Computed values

Substitutional Al solute on the In site at a coherent (111) twin boundary in cubic InP in No. 216 (rotational twin, charge state 0) was studied in HSE06 on r2SCAN geometries (VASP) (remark: not checked against measurements), where its E_seg at the site nearest the fault plane, negative for binding equals 0.013 eV and its segregation energy at the lowest-energy site near the fault (negative = bound) equals -0.004 eV.
Within HSE06 on r2SCAN geometries, substitutional Sb solute on the O site at the (0001) deformation fault (I2) in hexagonal ZnO in No. 186 (defect charge of -1) (remark: not checked against measurements) is found to have a dopant segregation energy at the site closest to the fault plane, taken from the side of the polar fault with the lower dopant energy, negative values meaning segregation is favored of -0.146 eV.
Within HSE06 on r2SCAN geometries (VASP), substitutional Pb solute on the Ge site at a coherent (111) twin boundary in cubic Ge in No. 227 (defect charge of 0) (remark: not checked against measurements) is found to have an E_seg at the site nearest the fault plane, negative for binding of -0.043 eV.
Sc-terminated ScSi(010) with one Si atom 0.4 Å below the surface replaced by W (axes c < a < b) was studied in BEEF-vdW on rescaled rev-vdW-DF2 geometries (remark: the same calculation in rev-vdW-DF2 missed its lab check on pure metals; reference state: run without spin, though it may be magnetic), where its E_segr from a like site at 5.4 Å depth to this site (negative if exothermic) equals -0.12 eV.